Calculated properties

Q: What does r²SCAN+rVV10 give for MnCeBa3S6 (R-3c)?
A: The volume per atom is 26 A^3/atom.

Q: What does DFT (r2SCAN) give for Ca4Au5Ge3 (Cm)?
A: The volume per atom is 21 A^3/atom.

Task: estimate the r²SCAN+rVV10 result for Ca4SbBr5 (C2/m).
Answer: volume per atom 33 A^3/atom

Task: estimate the r²SCAN+rVV10 result for HgCuI2 (P2/m).
Answer: volume per atom 32 A^3/atom

Task: estimate the r²SCAN+rVV10 result for Ca3As4 (Fdd2).
Answer: volume per atom 24 A^3/atom

Q: What does DFT (r2SCAN) give for Y4Ga2N (I4/mmm)?
A: The volume per atom is 23 A^3/atom.

Task: estimate the r²SCAN+rVV10 result for Rb2NaInP2 (Ibam).
Answer: volume per atom 29 A^3/atom

Task: estimate the DFT (r2SCAN) result for ZnAu10Mg6 (P-31m).
Answer: volume per atom 18 A^3/atom

Task: estimate the DFT (r2SCAN) result for BeAg3F5 (I4/mcm).
Answer: volume per atom 12 A^3/atom

Task: estimate the DFT (r2SCAN) result for IrNiTiSc (F-43m).
Answer: volume per atom 15 A^3/atom

Q: What does r²SCAN+rVV10 give for Cs2Sn2SeS2 (C2/m)?
A: The volume per atom is 33 A^3/atom.

Task: estimate the DFT (r2SCAN) result for Mg2Zr2NiPtZn2 (P-4m2).
Answer: volume per atom 17 A^3/atom